Computed values

crystal, case, method, remark, Ru 3d5/2 XPS peak position on a Fermi-referenced binding-energy scale calibrated with one measured line [eV], Ru 3d5/2 binding energy shift relative to the substrate peak [eV], Ru 3d5/2 initial-state shift vs. the substrate line [eV], final-state component of the Ru 3d5/2 CLS (referenced to the substrate line) [eV]
Ru(0001) (clean surface), "surface Ru atom (bonded to 9 Ru, and to C and Al of the adsorbate; 0.1 Å above the adsorbate-free surface's top heavy atom; one of 2 alike) beside intact adsorbed AlEt3, θ = 0.99 nm⁻²", r2SCAN ΔSCF on r2SCAN+rVV10 geometries, "its lab check passed, but had no case like this; partly dissociated, with a bond stretched by over 18%", 279.74, -0.26, -0.29, 0.03